Computed values

Compound, System, Functional, Remark, "ΔE_B(O 1s, initial state) with respect to the pristine-film O average [eV]", Initial-state oxygen 1s core-electron binding energy minus that of the same atom without the defect [eV]
amorphous InGaZnO4 (cooled at 270 K/ps), "O atom (bonded to 2 Ga and 1 Zn; 1.95 Å from the defect) at an O vacancy holding two H (charge +2; as one H on metal and a hydroxyl; the missing O was bonded to 2 In and 1 Ga; nearest metals Ga at 1.8 Å, In at 2.4 Å, Zn at 2.9 Å, In at 3.0 Å and In at 3.7 Å)", DFT (r2SCAN), "not checked against measurements; a learned potential made the glass; without the cell's charged background, about 0.2 eV higher per unit of positive charge; with the core hole its sign may differ", 0.07, 0.04